crystal & symmetry & system & measured & theory & remark & result \\
\hline
rhombohedral barium titanium niobium oxide (BaTi$_2$NbO$_6$) & R32 & pressurized to 6 GPa & - & DFT-r2SCAN & - & calculated VBM–CBM gap 0.00 eV \\
2H-ZnSe & - & - & ZnSe (F-43m): bulk modulus = 61.8 GPa & PBE+D3(BJ) & - & B$_0$ 63 GPa \\
trigonal Cd$_6$S$_5$Te & P3m1 & - & - & Stillinger-Weber (force field) & - & elastic stiffness c44 33.17 GPa; ν$_{VRH}$ 0.247; polycrystalline longitudinal elastic wave velocity v$_l$ 4.582 km s⁻¹; speed of sound (shear waves, polycrystal) 2.655 km s⁻¹; Debye temperature Θ$_D$ from the average sound velocity 295.4 K \\
cubic yttrium indium carbide (Y$_3$InC) & Pm-3m & biaxial ε$_∥$ = -2.4%, (110) plane & - & PET-OMat-S (machine-learned potential) & - & strain energy E$_s$ 16.37 meV per atom; direction-averaged in-plane stress σ$_{ip}$ (positive for tension) -4.738 GPa \\
zirconium selenide (ZrSe$_2$) & - & two-dimensional (2D) nanosheet & - & DFT-PBEsol & - & calculated VBM–CBM gap 0.33 eV \\
B2 FeAl & - & biaxially strained by +2.4% in the (001) plane, cell otherwise fixed & - & MEAM (force field) & - & strain energy E$_s$ 10.83 meV per atom; direction-averaged in-plane stress σ$_{ip}$ (positive for tension) 5.457 GPa \\
tetragonal scandium indium aluminum nitride (ScInAl$_2$N$_4$) & I-4 & under uniaxial strain of -2.4% in the [001] direction & - & DFT-PBEsol & - & calculated minimum direct energy gap 2.807 eV \\
trigonal GeBi$_2$Sb$_2$S$_7$ & P3m1 & - & - & DFT-PBEsol & - & calculated VBM–CBM gap 0.45 eV \\
wurtzite CdSe & P6$_3$mc & under uniaxial strain of -3% in the [0001] direction & - & MACE-MPA-0 (machine-learned potential) & without LO-TO splitting & highest phonon wavenumber at q = 0 (without LO–TO splitting) 170 cm^-1 \\
ZrNbMoN3 & P21/m & +1% uniaxial strain along [001] & - & DFT-PBEsol & - & atomic volume 10.6 Å3/atom \\
tetragonal intermetallic RuNiGa$_2$ & P4/mmm & - & - & DFT (LDA) & - & ΔH$_f$ -0.40 eV per atom \\
Sc2GaN3 & I4/mmm & - & - & PET-OMAD-S (machine-learned potential) & - & elastic stiffness c44 163.9 GPa; ν$_{VRH}$ 0.207; polycrystalline longitudinal elastic wave velocity v$_l$ 8.764 km s⁻¹; speed of sound (shear waves, polycrystal) 5.325 km s⁻¹; Debye temperature Θ$_D$ from the average sound velocity 795.9 K \\
wurtzite HgS & P6$_3$mc & starting from the wurtzite structure & HgS (cinnabar (alpha), P3121): band gap = 2.1 eV (direct) & DFT-HSE06 & - & calculated VBM–CBM gap 0.45 eV \\
trigonal magnesium copper zinc oxide (MgCuZn$_4$O$_6$) & P3m1 & biaxial ε$_∥$ = -3%, (0001) plane & - & DFT-PBE & - & total magnetic moment per atom 0.04 Bohr magnetons per atom \\
Fe2OTe & - & sheet & - & DFT-PBEsol & doubtful: the cells may differ in a second way, such as a distortion that only some of them made, so their differences needn't come from the stated change & ⟨d$_{NN}$⟩ 2.092 Å; vertical distance between the top and bottom atoms 4.357 Å; a 3.836 Å; b-axis lattice constant 5.946 Å; avg. NN distance at the O site (4 neighbors) 1.944 Å \\
Mn2Pd & P-3m1 & - & - & SCAN & doubtful & atomic volume 11.9 Å3/atom \\
orthorhombic CaCdSbI & Pmm2 & pressurized to 1 GPa & - & DFT-r2SCAN & - & atomic volume 41.0 Å3/atom \\
monoclinic lithium cobalt gallium oxide (LiCo$_2$GaO$_4$) & C2/m & biaxially strained by +3% in the (001) plane, cell otherwise fixed & - & DFT-PBEsol & - & strain energy E$_s$ 14.15 meV per atom; direction-averaged in-plane stress σ$_{ip}$ (positive for tension) 7.579 GPa \\
trigonal Mo$_4$SSe$_7$ & P3m1 & biaxial ε$_∥$ = -1%, (0001) plane & - & DFT (LDA) & - & hole effective mass (harmonic mean over directions) 1.129 m₀ \\
half-Heusler MgCuSb & F-43m & +1.5% biaxial strain in the (001) plane & - & WC & - & density of states N(E) averaged over approximately E$_F$ ± 0.2 eV 0.146 states/eV per atom \\
trigonal cadmium magnesium telluride (CdMgTe$_2$) & P3m1 & - & - & DFT (LDA) & - & calculated VBM–CBM gap 1.39 eV \\
trigonal vanadium platinum selenide (VPt$_3$Se$_8$) & P-3m1 & under uniaxial strain of +2% in the [1-100] direction & - & DFT (LDA) & - & total magnetic moment per atom 0.13 Bohr magnetons per atom \\
L12 ZrAl3 & Pm-3m & - & - & PW91 & doubtful & mean magnitude of the group velocity on the Fermi surface 7.027 10⁵ m/s \\
cubic cobalt oxide (Co$_3$O$_4$) & Fd-3m & under uniaxial strain of -1.5% in the [001] direction & unstrained Co3O4 (spinel, Fd-3m): density = 6.11 g/cm³ (X-ray density) & DFT-PBE & doubtful & density 6.181 g/cm³; ⟨d$_{NN}$⟩ 1.891 Å; shortest bond length from Co to its first coordination sphere 1.875 Å; longest center-to-vertex distance in the Co coordination polyhedron 1.934 Å; average Poisson strain 0.663 % \\